Formula	Case	Method	Remark	d(Ta–O) at the TS (bond formed) [Å]	d(H–O) at the TS (bond formed) [Å]	d(H–N) at the TS (bond formed) [Å]	TS bond length of the shorter of the two O–H bonds that are cleaved [Å]	Transition-state interatomic distance of the O–H bond broken in the reaction, larger of two values [Å]	TS bond length of the Ta–N bond that is cleaved [Å]
amorphous Ta2O5 with 4.7 OH per nm²	reaction O-Ta(NMe2)4* + H2O → O-Ta(NMe2)3(OH)* + HNMe2 (co-reactant's ligand exchange; following O-H* + Ta(NMe2)5 → O-Ta(NMe2)4* + HNMe2; the grafted Ta is bonded to one O and one OH of the surface), 1.27 nm² cell	r2SCAN+rVV10	one patch of a glass that a learned potential made	2.33	1.66	1.46	0.99	1.09	2.18